Computed values

SevenNet-l3i5 (machine-learned potential) gives Na3Ta2SbO9 (P-3m1) a mean atomic volume of 12.5 Å³ per atom.